Computed values

1T-Nb2CS2 [No. 164] (r²SCAN geometry) was studied in r2SCAN + SOC + Boltzmann transport with a constant mean free path (remark: not checked against measurements; without dispersion, so weakly bound layers or chains may lie too far apart), where its transverse ordinary magnetoresistance Δρ/ρ_0 (three-axis mean, B × mean free path = 100 T·nm) equals 1.5 %, its transverse ordinary magnetoresistance Δρ/ρ_0 (three-axis mean, B × mean free path = 1000 T·nm) equals 55 %, its orbital Δρ/ρ (B ∥ I, three-axis average, Bℓ = 100 T nm) equals 1.1 % and its orbital Δρ/ρ (B ∥ I, three-axis average, Bℓ = 1000 T nm) equals 18 %.

Within harmonic transition-state theory on optB88-vdW//rev-vdW-DF2, CH3C(CH2)CC(CH2)CH3* → CH3C(CH)CC(CH2)CH3* + H* on Ru(10-11) (remark: the same calculation in rev-vdW-DF2 missed its lab check on barriers) is found to have a base-10 logarithm of the forward reaction rate constant in s⁻¹ at 200 °C of 11.3, a base-10 logarithm of the forward reaction rate constant in s⁻¹ at 300 °C of 11.7, a base-10 logarithm of the forward reaction rate constant in s⁻¹ at 400 °C of 11.9 and a lg(k_rev/s⁻¹) at 300 °C, site-normalised, unit coverages of 8.0.